First-principles data

O vacancy with added NH near the interface of SiO2 on relaxed Si0.25Ge0.75(001), 0.0 Å deep in a-SiO2, measured from interface 1
functional: HSE06
remark: one site in one model; not checked against measurements
passivation reaction energy (negative if exothermic) exchanging atoms with N2 molecules and H2 molecules at a Fermi level at mid-gap of Si0.25Ge0.75: -1.68 eV
passivation reaction energy (negative if exothermic) from NH3, releasing H2 (Fermi level at mid-gap of Si0.25Ge0.75): -0.57 eV

an O vacancy with added NH near the interface of amorphous Al2O3 on ZnO(11-20), 0.5 Å into the amorphous Al2O3 from interface 1
functional: HISS
remark: one site in one model; a lower structure may be missing; its depth differs with its charge; not checked against measurements
passivation reaction energy (negative if exothermic) exchanging atoms with N2 molecules and H2 molecules at a Fermi level at mid-gap of ZnO: 1.80 eV
passivation reaction energy (negative if exothermic) from NH3, releasing H2 (Fermi level at mid-gap of ZnO): 3.03 eV